Crystal & Symmetry & Method & CBM effective mass [m_0] \\
\hline
Al$_{2}$Ga$_{2}$NP$_{3}$ & Cm & TASK & 0.33 \\